First-principles data

* PtTe2 on Ge(110): r2SCAN meta-GGA interface energy 0.57 J/m²